Simulation summary

[r2SCAN+rVV10] RbYHf2O6 (rubidium yttrium hafnium oxide) [P21/m, no. 11]: crystal elongation from the Wulff construction = 1.01, Wulff shape flatness = 1.04, percentage area of the main crystallographic form in the equilibrium habit = 20 %, surface energy weighted by Wulff facet area fractions = 1.47 J/m², E_f of a 5 nm nanoparticle = -3.418 eV/atom, Wulff shape sphericity Ψ = 0.92
[r2SCAN+rVV10] BaCu2O2 (barium copper oxide) [I41/amd, no. 141], (103) slab: surface energy γ = 0.9 J/m²
[r²SCAN] BiTaO4 [C2/c]: compression modulus = 144 GPa
[r²SCAN] Ta2Mo16H3Te24 [P-1]: volume per atom = 25 Å³/atom
[r²SCAN] Na2MgAl2SiO4(PO4)2 [I41/acd, no. 142], sodium self-interstitial (Na_i): binding energy of a single interstitial Na atom = -4.68 eV, insertion voltage V_ins (one Na atom added) = -4.68 V, volume change on inserting one Na atom = 18.9 Å3, Δμ_tot of the cell upon incorporation of a single Na atom = 0.00 μB, Na intercalation onset voltage = -4.68 V
[r²SCAN] Be4CrN4 (beryllium chromium nitride) [P63mc, no. 186]: calculated density = 3.68 g/cc, energy relative to the most stable decomposition products = 114 meV/atom, cohesive energy = 5.17 eV/atom
[r²SCAN] Hf2TiC3 (hafnium titanium carbide) [P-3m1, no. 164], (01-12) slab: electron work function = 4.3 eV
[r²SCAN] BaV4C4 (barium vanadium carbide) [P-42m, no. 111]: calculated density = 5.02 g/cc, cohesive energy = 6.02 eV/atom, electronic density of states at the Fermi level N(EF) = 0.309 per eV per atom